LDA predicts that YScInN3 [Imm2] (remark: without LO-TO splitting) has a highest phonon wavenumber at q = 0 (without LO–TO splitting) of 545 cm-1. EAM (force field) gives CoNiCu2 [Pmm2] (ε = +1.5% along [001], all other strain components zero) a strain energy of 1.831 meV/atom and an applied uniaxial stress (σ > 0 for tension) of 3.278 GPa. r2SCAN+D3(BJ) gives AuF [I4/mmm] a volume of 15.5 A^3/atom. MACE-MPA-0 (machine-learned potential) gives Pt3Pd2Ni2 [R3m] a volume of 14.5 A^3/atom. vdW-DF-C09 gives WZrRuN3 [P-6] (remark: doubtful: it includes the strain energy of another functional's geometry) an E_form of -0.61 eV/atom. PBE+U gives EuSrGd4O8 [Pmc21] a maximum spin magnetic moment on a single atom of 6.840 μ_B. GFN1-xTB (tight binding) gives B2NP [P-6m2] (at a pressure of 4 GPa) (remark: doubtful: it relaxed to a cell whose proportions differ from the given one's by over 8%) an electron effective mass m* of 0.65 m_0. SevenNet-l3i5 (machine-learned potential) gives Na2CrO2 [Immm] a volume of 14.0 A^3/atom.